DFT results

At the transition-state theory on HSE06-D3(BJ)//r²SCAN+rVV10 level, the reaction [C2H3O2]* + MoOF4 → F* + [C2H3O2]MoOF3 at a full inhibitor layer of acetic acid (bound by AcOH + OH* → C2H3O2* + H2O; 3.4 per nm²), less one molecule per cell, on amorphous SiO2 with 4.1 OH per nm² (1.45 nm² cell, gas at 10 Pa) (remark: not checked against measurements; from a constrained structure, not a true saddle; one patch of a glass that a learned potential made; the slab has a lower form; with estimated vibrations) shows an Arrhenius activation energy of the reaction from the adsorbed state at 400 °C of 0.78 eV, a log10 of the rate constant from the adsorbed state in s⁻¹ at 400 °C of 7.4, a base-10 logarithm of the reverse rate coefficient in s⁻¹ at 400 °C of 7.7 and a log10 of the reaction probability per surface collision at 400 °C of -3.2. According to rev-vdW-DF2, CH₃N(ads) → CH₃(ads) + N(ads) on the Cu(111) surface (remark: not checked against measurements) has a reaction energy with each species adsorbed separately of 1.42 eV. According to HSE06-D3(BJ)//r²SCAN+rVV10, the reaction Zr(NMe2)4 → Zr(NMe2)3* + NMe2* (Zr(NMe2)4 = tetrakis(dimethylamido)zirconium) on amorphous Al₂O₃ surface bearing 7.2 OH groups per nm² (simulation cell cross-section 1.11 nm²) (remark: not checked against measurements; one patch of a glass that a learned potential made; other bonds change too; the slab has a lower form) has a reaction energy from the separated reactants to the adsorbed products, with the surface annealed of -1.40 eV. At the B3LYP-D4/C-PCM level, the second intermediate in the aqueous cleavage of the Si-O bond of Si(OH)3-OB(OH)2 (a cluster model of borosilicate glass) by HF2⁻ (3 further explicit waters, etchant at 1 mol/L, associative path; at this point: adduct) shows a Si–O(leaving group) distance of 1.991 angstrom, a Si–F distance to the incoming group of 1.680 angstrom and a new bond–leaving group bond angle of 178 degrees. According to LAK with a full core hole on r²SCAN geometries, an O atom (of a hydroxyl; neighbours Zn at 2.07 Å (which has 5 O), Zn at 2.09 Å (5 O), In at 2.26 Å (7 O); H at 0.988 Å; 0.99 Å from the defect) at interstitial H (charge +1; as a hydroxyl; nearest metals Zn at 2.2 Å, Zn at 2.4 Å, Zn at 2.7 Å, In at 2.7 Å and In at 2.9 Å) in amorphous-phase InGaZnO₄ (broadening of 1 eV, energy axis shifted so the ZnO peak matches experiment) (remark: such values missed their lab check; a learned potential made the glass) has an O K-edge absorption onset at a cross section of 0.25 Mb of 533.98 eV, an O K-edge XAS centroid (528–548 eV) of 539.76 eV, an E_peak (O K-edge XAS, peak 1 of 2) of 536.0 eV and an energy position of oxygen K-edge XANES peak 2 of 2 of 538.6 eV. At the r²SCAN+rVV10 level, the reaction Hf(NMe2)4 → C8H23HfN4* + H* (by C-H scission; Hf(NMe2)4 = tetrakis(dimethylamido)hafnium) at a full inhibitor layer of aniline (bound by aniline → aniline*; 1.8 per nm²) on clean (111) facet of Pt (simulation cell cross-section 1.67 nm²) (remark: not checked against measurements) shows a transition-state energy relative to the separated reactants of -0.27 eV, an ETS − EIS, with the adsorbed state as initial state (IS) of 0.99 eV, an inhibitor-induced shift in transition-state energy (inhibited minus uninhibited surface, each at its best site) of 3.25 eV and an energy change of reaction from isolated reactants to adsorbed products of -1.02 eV. According to HISS, Cu on Hf's site in HfZrO4 (Pc) (net spin 1 μB at charge -2 and 0 μB at charge -3) (remark: such values missed their lab check) has a photoluminescence linewidth at 0 K for recombination of a conduction-band electron with the defect in charge state -2 of 0.54 eV. At the r²SCAN-D4/SMD//B3LYP-D4 with no outer waters level, the aqueous-phase reaction [Hf(OH)₂(H₂O)₆]²⁺ + C₅H₈O₂ → [Hf(C₅H₇O₂)(OH)(H₂O)₄]²⁺ + 3 H₂O (ligand, in any protonation state: acetylacetonate) (remark: not checked against measurements, and ωB97M-V/SMD's mean absolute error on binding constants is 8.1 log units) shows a log10 equilibrium constant (25 °C) of 10.3. At the r2SCAN level, an O atom (bonded to 1 In and 3 Zn; 3.30 Å from the defect) at interstitial H (charge +1; as a hydroxyl; nearest metals Zn at 2.4 Å, Ga at 2.5 Å, Zn at 2.7 Å, Zn at 2.7 Å and Zn at 2.7 Å) in amorphous InGaZnO_x (In/Ga/Zn molar ratio 1/1/4) (remark: such values missed their lab check; a learned potential made the glass; includes a lasting rearrangement of the glass) shows a ¹⁷O quadrupole coupling C_Q (eQV_zz/h) of 2.92 MHz and a quadrupolar asymmetry parameter ηQ of 0.27. At the r²SCAN+rVV10 level, an isolated slab with 12 metal-atom layers built from bulk P42/nmc ZrO₂ in the (100) orientation (bare slab, Miller indices for a 3.6 × 3.6 × 5.2 Å cell) (remark: the same calculation in HSE06 missed its lab check; the k-mesh can miss a band edge) shows a bulk-referenced ionization potential (average of the two surfaces) of 6.21 eV. At the r²SCAN+rVV10//rev-vdW-DF2 level, SiClF₃ adsorbed on the Si-terminated TaSi₂(101̄2) surface (remark: the same calculation in rev-vdW-DF2 missed its lab check on binding energies) shows a G_ads (harmonic), 10 Pa, 200 °C of 0.85 eV, a G_ads (harmonic), 10 Pa, 300 °C of 1.08 eV and a G_ads (harmonic), 10 Pa, 400 °C of 1.30 eV. According to HISS, interstitial O in non-crystalline Ga-Zn oxide of metal ratio Ga:Zn = 5:1 (site geometry at q = 0: peroxide, O(1)–Ga 2.06, 2.07 Å, O(2)–Ga 1.93, 2.06 Å, EF = EC, ½O₂ reference) (remark: a learned potential made the glass; not checked against measurements, and a related check on crystals missed; a single hole may be bound too weakly; one site in one model) has a charged-state formation energy (q = -1) of -0.67 eV.